Calculated properties

Task: estimate the a collision-limit estimate on r2SCAN-D4//PBE0-D3(BJ) result for the gas-phase reaction BH2Me → BH2 + Me (remark: not checked against measurements).
Answer: log10 of an upper bound on the high-pressure rate constant in s⁻¹ (200 °C) -28.3, log10 of an upper bound on the high-pressure rate constant in s⁻¹ (300 °C) -20.2 and log10 of an upper bound on the high-pressure rate constant in s⁻¹ (400 °C) -14.6

Task: estimate the a collision-limit estimate on ωB97M-V//PBE0-D3(BJ) result for the gas-phase reaction ZnMeI → ZnI + Me (remark: not checked against measurements).
Answer: log10 of an upper bound on the high-pressure rate constant in s⁻¹ (200 °C) -15.5, log10 of an upper bound on the high-pressure rate constant in s⁻¹ (300 °C) -9.6 and log10 of an upper bound on the high-pressure rate constant in s⁻¹ (400 °C) -5.5

Q: What does a collision-limit estimate on ωB97M-V//PBE0-D3(BJ) give for the gas-phase reaction NbCl5(NH2Me) → NbCl5 + MeNH2 (remark: not checked against measurements)?
A: The log10 of an upper bound on the high-pressure rate constant in s⁻¹ (200 °C) is 4.8, the log10 of an upper bound on the high-pressure rate constant in s⁻¹ (300 °C) is 7.1 and the log10 of an upper bound on the high-pressure rate constant in s⁻¹ (400 °C) is 8.7.

Q: What does a collision-limit estimate on r2SCAN-D4//PBE0-D3(BJ) give for the gas-phase reaction AsCl2(OMe) → AsCl2 + OMe (remark: not checked against measurements)?
A: The log10 of an upper bound on the high-pressure rate constant in s⁻¹ (200 °C) is -13.0, the log10 of an upper bound on the high-pressure rate constant in s⁻¹ (300 °C) is -7.5 and the log10 of an upper bound on the high-pressure rate constant in s⁻¹ (400 °C) is -3.6.